r2SCAN + Boltzmann transport with a constant mean free path predicts that SnTaS2 (space group P63/mmc) (r2SCAN structure) (remark: this method missed its lab check; may not be converged; the bands' parts of the mean Hall coefficient nearly cancel, so unequal scattering could change even its sign; so anisotropic that a polycrystal's value can lie far from the mean) has a 295 K ordinary Hall coeff. (low field, B along a, − for electrons, + for holes) of 4.44 ×10⁻¹⁰ m³/C, a low-field ordinary Hall coefficient RH at 295 K for B ∥ c of 1.05 ×10⁻¹⁰ m³/C and an ordinary RH at 295 K (low-field limit, directional average, negative if electron-like) of 3.31 ×10⁻¹⁰ m³/C. transition-state theory on optB88-vdW//r2SCAN+rVV10 gives the reaction MoCp2H2 → C10H11Mo* + H* (by C-H scission, with further changes of bonds; MoCp2H2 = bis(cyclopentadienyl)dihydridomolybdenum) on bare C54-TiSi2(001) (1.57 nm² cell, gas at 10 Pa) (remark: r2SCAN+rVV10 missed its lab check on sticking probabilities; a higher saddle may lie on the way; assumes that the H is carried off; other bonds change too; the adsorbed molecule has a nearly broken bond; the slab has a lower form; with estimated vibrations) a log10 of net reaction events per site per second at 150 °C, disregarding competing reactions of 4.2, a log10 of net reaction events per site per second at 250 °C, disregarding competing reactions of 4.2, a log10 of net reaction events per site per second at 350 °C, disregarding competing reactions of 4.1 and a log10 of net reaction events per site per second at 450 °C, disregarding competing reactions of 4.1. ωB97X-D3(BJ) gives gaseous Se(NMe2)⁻ (singlet, anion of: (dimethylamido)selenium) a Se partial atomic charge (Hirshfeld) of -0.59 e and a Hirshfeld group charge q(NMe₂) of -0.41 e. r2SCAN+rVV10 predicts that polar o-ZrO2 with 3.12% of the cations replaced by Sr and 1.56% of the O sites left vacant as compensation ((001) film at 0% biaxial strain, one quasi-random Zr31SrO63 cell, single domain, axis 1 the long one and 3 along the polarization as counted from fluorite) (remark: not checked against measurements) has an elastic stiffness coefficient c11 (Voigt notation) of 359 GPa, an elastic stiffness coefficient c22 (Voigt notation) of 362 GPa, an elastic stiffness coefficient c33 (Voigt notation) of 358 GPa, an elastic stiffness coefficient c23 (Voigt notation) of 119 GPa, an elastic stiffness coefficient c13 (Voigt notation) of 109 GPa and an elastic stiffness coefficient c12 (Voigt notation) of 140 GPa. LDA predicts that a 5-layer stack of BN in Ab Ca Ac Ca Ab stacking (sites lettered from the bottom, anions in capitals) (remark: not checked against measurements) has an interlayer distance between the facing atomic planes of layers 1 and 2 from the bottom of 3.224 angstrom, an interlayer distance between the facing atomic planes of layers 2 and 3 from the bottom of 3.248 angstrom, an interlayer distance between the facing atomic planes of layers 3 and 4 from the bottom of 3.248 angstrom and an interlayer distance between the facing atomic planes of layers 4 and 5 from the bottom of 3.224 angstrom. optB88-vdW//rev-vdW-DF2 gives adsorbed SiF on the (111) surface of molybdenum (1.2 nm² cell) an integral formation energy per adsorbate at 12.5 nm⁻² coverage, vs. HF(g), SiH4(g) and H2(g) of -2.28 eV. PBEsol on HSE06 geometries gives a Ti-for-Hf substitution (Ti_Hf) in HfO4Zr (space group Pc, monoclinic) (polar orthorhombic phase, Hf and Zr in alternate (001) planes, charge +2, spin 1, about C1 symmetry, nucleus: Zr with 7 O at 2.10 to 2.23 Å, 2.19 Å from the atom with the most spin) (remark: not checked against measurements; a lower, rearranged state exists; the sign means little, as η is near 1) an e²qQ/h (⁹¹Zr) of 14.7 MHz. HSE06//r2SCAN+rVV10 gives the surface of amorphous Al2O3, initially clean, with HCl adsorbed at an areal density of 5.4 nm⁻² (1.11 nm² cell) (remark: a rebuilt layer, which a real surface needn't reach; one patch of a glass that a learned potential made) a VBM of the upper half of the slab vs. vacuum of -8.63 eV and a conduction band minimum of the slab's upper half relative to vacuum of -3.17 eV.